Calculated properties

According to r2SCAN+rVV10, the etch step *Al + *Br → AlBr(g) (the Al is an adatom, and takes Br from the terrace) on NiAl(110) with 1.1 Br per nm² on its terrace (0.92 nm² cell) (remark: not checked against measurements) has a reaction energy to the separated products of 1.89 eV, a ΔE_rxn before desorption of the products of -1.00 eV and an E_des(product) of 2.88 eV.
At the PBEsol level, perovskite BaZrO3 ((111) film at +2% biaxial strain, space group R-3c, pseudocubic axes a ≤ b ≤ c) (remark: the same calculation in r2SCAN+rVV10 missed its lab check; r2SCAN+rVV10 missed a lab check of how strain shifts anatase's soft mode) shows an a-axis soft-mode frequency of 89 1/cm, a soft-mode frequency ω_s in the b direction of 89 1/cm, a soft-mode frequency (E ∥ c) of 89 1/cm, a soft-mode fraction of the ionic dielectric constant along a of 0.33, a soft-mode fraction of the ionic dielectric constant along b of 0.33 and a soft-mode fraction of the ionic dielectric constant along c of 0.43.
According to rev-vdW-DF2//r2SCAN+rVV10, the reaction O-H* + SiMe3(NMe2) → O-SiMe3* + HNMe2 (first ligand exchange) on hydroxyl-covered (0001) face of hexagonal La₂O₃ with an areal density of 10.0 OH nm⁻² (1.20 nm² surface cell) (remark: not checked against measurements) has an E_ads of the unreacted molecule (negative = bound) of -0.68 eV, a reaction energy with both reactants and products at infinite separation of -0.99 eV, a ΔE_rxn from the separated reactants to the adsorbed products, prior to desorption of -1.61 eV and an energy required to desorb the gaseous product of 0.62 eV.
At the HSE06 + one-dimensional multiphonon theory level, a vanadium atom occupying a Hf lattice site in monoclinic HfO₂ (overall spin moment 1 μB when the defect charge is +2, 0 μB when it is +1) (remark: the same atoms are lower as another defect; the host also self-traps holes; such values missed their lab check badly, and real capture can be far faster) shows a σ_p (direct multiphonon, 300 K, q = +1) of 4.5e-20 cm², a σ_p (direct multiphonon, 150 K, q = +1) of 4.4e-22 cm², a σ_p (direct multiphonon, 450 K, q = +1) of 3.9e-19 cm², a hole trapping coefficient at room temperature via direct multiphonon emission, trap charge state +1 prior to capture of 3e-13 cm³/s and an activation energy of the hole capture cross section near 300 K for charge state +1 of 0.15 eV.
According to r2SCAN, the polar o-phase of ZrO₂ (Pca2₁) (single-domain (111) epitaxial film at +2% in-plane biaxial strain, 1 ∥ long axis, 3 ∥ polarization defined relative to the fluorite phase) (remark: not checked against measurements) has a C44 of 79 GPa, a C55 of 60 GPa and a C66 of 100 GPa.
At the HSE06 + transition-state theory with a kT/h prefactor level, an O vacancy near the interface of amorphous SiO2 on amorphous InGaZnO4 (model 2) (1.3 Å into the amorphous InGaZnO4 from interface 2, total charge +2, reaction: H in the O vacancy + H on a nearby anion → the vacancy + H2) (remark: one path at one site in one model; the reactants have a lower arrangement; not checked against measurements) shows a log10 of the forward rate constant (s⁻¹) from the ZPE-corrected barrier at 125 °C of 9.5 and a log10 of the forward rate constant (s⁻¹) from the ZPE-corrected barrier at 400 °C of 11.1.
At the r2SCAN-D4/SMD//B3LYP-D4 level, the wet chemical oxidation of the Ga-As bond in GaAs (cluster model Ga(OH)₂(H₂O)-AsH₂) by aqueous H₂O₂ (multistep oxidation pathway, [etchant] = 1 M, without additional explicit water) (remark: this method missed its lab check; the change with temperature is unreliable; B3LYP-D4 and ωB97M-V disagree, so the saddle may be misplaced; the metal has fewer neighbors than in many solids, so may react far more easily than its film; the metal may hold too few waters; ωB97M-V's barriers on metals are below measured ones) shows a log10(k_Eyring/s⁻¹) per bond at 80 °C with 1 mol/L etchant of 1.8.
At the rev-vdW-DF2 level, loss of one Cl atom from adsorbed AlClI to the surface, forming AlI* and Cl*, on Al-terminated Al₃Ti(110) (remark: this method missed its lab check) shows an intrinsic activation energy of the surface step, from the adsorbed reactant of 0.41 eV.